Computed values

crystal; case; method; remark; result
amorphous In-Ga-O with In:Ga = 3:1; "O atom (bonded to 4 In; 3.18 Å from the defect) at interstitial H (charge -1; as a hydroxyl; nearest metals In at 2.4 Å, In at 2.6 Å, In at 2.8 Å, In at 2.8 Å and In at 3.5 Å)"; LAK on r²SCAN geometries; "such values missed their lab check; a learned potential made the glass; it may ionize in a larger cell; metals trap two of the electrons, and in HSE06 such forms are almost never as stable as charge +1; includes a lasting rearrangement of the glass; the sign means little, as η is near 1"; ¹⁷O C_Q 1.26 MHz
amorphous In-Ga-O with In:Ga = 1:1; O atom (bonded to 1 In and 2 Ga at 1.80 to 2.18 Å), defect-free quenched configuration #6; LAK on r²SCAN geometries; "such values missed their lab check; a learned potential made the glass"; ¹⁷O C_Q 4.88 MHz
amorphous Ga-Zn-O with Ga:Zn = 1:5; "O atom (bonded to 4 Zn; 3.16 Å from the defect) at an O vacancy (charge 0; the missing O was bonded to 1 Ga and 3 Zn; nearest metals Zn at 1.5 Å, Zn at 1.6 Å, Zn at 1.6 Å, Ga at 2.6 Å and Zn at 3.2 Å)"; LAK on r²SCAN geometries; "such values missed their lab check; a learned potential made the glass"; ¹⁷O C_Q -2.00 MHz
amorphous phase of In-Ga-Zn-O with 2:3:1 cation stoichiometry; "O atom (bonded to 2 In and 1 Ga; 2.74 Å from the defect) at an O vacancy (charge +2; the missing O was bonded to 2 In and 2 Ga; nearest metals Ga at 2.2 Å, In at 2.4 Å, In at 2.5 Å, Ga at 3.0 Å and Ga at 3.3 Å)"; LAK on r²SCAN geometries; "such values missed their lab check; a learned potential made the glass"; ¹⁷O C_Q 4.32 MHz
amorphous In-Ga-O with In:Ga = 2:1; "O atom (bonded to 2 In and 1 Ga; 3.45 Å from the defect) at two interstitial H from a split H2 (charge 0; as one H on metal and a hydroxyl; the metals nearest to either H are In at 1.7 Å, Ga at 2.5 Å, In at 2.7 Å, In at 2.8 Å and In at 3.0 Å)"; LAK on r²SCAN geometries; "such values missed their lab check; a learned potential made the glass"; ¹⁷O C_Q 4.57 MHz
amorphous phase of In-Ga-Zn-O with 10:1:1 cation stoichiometry; "O atom (bonded to 2 In and 1 Ga; to 3 In and 1 Ga without the defect; 2.37 Å from the defect) at an O vacancy (charge +2; the missing O was bonded to 2 In and 1 Ga; nearest metals Ga at 2.1 Å, In at 2.4 Å, In at 2.4 Å, Zn at 2.9 Å and In at 3.5 Å)"; r2SCAN meta-GGA; "such values missed their lab check; a learned potential made the glass"; "¹⁷O C_Q 4.88 MHz; electric-field-gradient (EFG) asymmetry η 0.50"
amorphous phase of In-Ga-Zn-O with 1:4:1 cation stoichiometry; "O atom (bonded to 1 In and 2 Ga; 3.44 Å from the defect) at interstitial H (charge -1; as a hydroxyl; nearest metals Ga at 2.4 Å, In at 2.7 Å, Ga at 3.0 Å, Ga at 3.3 Å and Ga at 3.4 Å)"; LAK on r²SCAN geometries; "such values missed their lab check; a learned potential made the glass; metals trap two of the electrons, and in HSE06 such forms are almost never as stable as charge +1; includes a lasting rearrangement of the glass"; ¹⁷O C_Q 6.29 MHz
amorphous In-Ga-O with In:Ga = 1:5; "O atom (bonded to 3 Ga; 3.81 Å from the defect) at an O vacancy holding two H (charge +2; as one H on metal and a hydroxyl; the missing O was bonded to 1 In and 2 Ga; nearest metals Ga at 1.8 Å, Ga at 1.9 Å, In at 2.3 Å, Ga at 3.1 Å and Ga at 3.3 Å)"; LAK on r²SCAN geometries; "such values missed their lab check; a learned potential made the glass"; ¹⁷O C_Q 5.58 MHz
amorphous Ga-Zn-O with Ga:Zn = 1:2; "O atom (bonded to 1 Ga and 3 Zn; 3.19 Å from the defect) at an O vacancy holding one H (charge +1; as H on metal; the missing O was bonded to 4 Zn; nearest metals Zn at 1.7 Å, Zn at 2.0 Å, Zn at 2.2 Å, Zn at 2.7 Å and Zn at 3.2 Å)"; r2SCAN meta-GGA; "such values missed their lab check; a learned potential made the glass"; "¹⁷O C_Q 3.24 MHz; electric-field-gradient (EFG) asymmetry η 0.85"
amorphous In-Ga-Zn oxide (In:Ga:Zn = 2:1:3); "O atom (bonded to 1 In and 2 Zn; 3.57 Å from the defect) at an O vacancy holding one H (charge -1; as H on metal; the missing O was bonded to 2 In and 2 Zn; nearest metals Zn at 1.5 Å, In at 1.7 Å, Zn at 2.1 Å, In at 2.5 Å and In at 3.5 Å)"; LAK on r²SCAN geometries; "such values missed their lab check; a learned potential made the glass; it may ionize in a larger cell; metals trap two of the electrons, and in HSE06 such forms are almost never as stable as charge +1"; ¹⁷O C_Q 2.94 MHz
amorphous phase of In-Ga-Zn-O with 1:2:1 cation stoichiometry; "O atom (bonded to 1 In and 2 Ga; 3.30 Å from the defect) at an O vacancy with one H 3.5 Å away (charge -1; as H on metal; the missing O was bonded to 1 In and 2 Ga; the metals nearest to the vacant site are In at 1.5 Å, Ga at 1.7 Å, In at 2.6 Å, Ga at 2.9 Å and Ga at 3.2 Å)"; LAK on r²SCAN geometries; "such values missed their lab check; a learned potential made the glass; metals trap two of the electrons, and in HSE06 such forms are almost never as stable as charge +1"; ¹⁷O C_Q 5.25 MHz
amorphous phase of In-Ga-Zn-O with 5:1:6 cation stoichiometry; O atom (bonded to 2 In and 2 Zn at 2.06 to 2.17 Å), defect-free quenched configuration #6; LAK on r²SCAN geometries; "such values missed their lab check; a learned potential made the glass"; ¹⁷O C_Q -1.82 MHz
amorphous Ga-Zn oxide (Ga:Zn = 5:1); "O atom (bonded to 3 Ga; 3.36 Å from the defect) at an O vacancy holding one H (charge -1; as H on metal; the missing O was bonded to 3 Ga; nearest metals Ga at 1.8 Å, Ga at 1.8 Å, Ga at 1.9 Å, Zn at 3.6 Å and Ga at 3.6 Å)"; r2SCAN meta-GGA; "such values missed their lab check; a learned potential made the glass; metals trap two of the electrons"; "¹⁷O C_Q 5.55 MHz; electric-field-gradient (EFG) asymmetry η 0.45"
a-InGaZnO₄ model prepared by cooling at 3 K/ps; "O atom (bonded to 1 In, 2 Ga and 1 Zn; 2.96 Å from the defect) at interstitial H (charge +1; as a hydroxyl; nearest metals In at 2.6 Å, In at 2.6 Å, In at 2.6 Å, Zn at 2.7 Å and Zn at 3.0 Å)"; r2SCAN meta-GGA; "such values missed their lab check; a learned potential made the glass"; "¹⁷O C_Q 2.86 MHz; electric-field-gradient (EFG) asymmetry η 0.13"
Ga₂O₃ with an amorphous structure; "O atom (neighbours Ga at 1.82 Å (which has 5 O), Ga at 1.92 Å (5 O), Ga at 1.98 Å (5 O); 2.2 Å from the defect) at an O vacancy (charge 0; the missing O was bonded to 3 Ga; nearest metals Ga at 1.4 Å, Ga at 1.5 Å, Ga at 2.8 Å, Ga at 3.2 Å and Ga at 3.3 Å)"; LAK on r²SCAN geometries; "such values missed their lab check; a learned potential made the glass; the sign means little, as η is near 1"; "¹⁷O C_Q 2.34 MHz; electric-field-gradient (EFG) asymmetry η 0.97"
amorphous In-Ga-Zn oxide (In:Ga:Zn = 1:1:2); "O atom (bonded to 2 In and 2 Zn; 3.87 Å from the defect) at an O vacancy holding two H (charge +2; as one H on metal and a hydroxyl; the missing O was bonded to 2 In and 2 Zn; nearest metals Zn at 1.9 Å, In at 2.2 Å, In at 2.5 Å, Zn at 2.6 Å and Ga at 3.3 Å)"; HSE06 on r²SCAN geometries; "such values missed their lab check; a learned potential made the glass"; ¹⁷O C_Q -2.22 MHz